Simulation summary

| Crystal | Space group | System | Method | Calculated VBM–CBM gap [eV] |
|---|---|---|---|---|
| calcium copper germanide (Ca2CuGe2) | C2/m, #12 | - | HSE06 | 0.00 |
| Mg-Cu-Zn compound Mg4CuZn | - | film with its surfaces parallel to the (100) planes, about 13 Å thick, with Ca for the outermost Mg | HSE06 | 0.00 |
| ZrTiSnS6 | R3 | - | HISS | 1.33 |
| hafnium manganese nitride (Hf3MnN) | Cmcm, #63 | (110) surface, 12.4 Å film | PBEsol | 0.00 |